First-principles data

CH4N2Se (Pmc21), at 1 GPa by HSE06+D3 → theoretical bandgap 3.9 eV
tetragonal silver aluminium telluride (I-42d, #122), -3% biaxial strain in the (100) plane by r2SCAN-L → theoretical bandgap 1.6 eV [expt.: unstrained AgAlTe2 (chalcopyrite, I-42d): band gap 2.2 eV]
D022 trinickel aluminide by DFT-HSE06 → theoretical bandgap 0.0 eV [expt.: Ni3Al (phase not stated): band gap 0 eV (metallic, no gap)]
Ni2AsI (R3m), at 1.5 GPa by vdW-DF-cx → theoretical bandgap 0.0 eV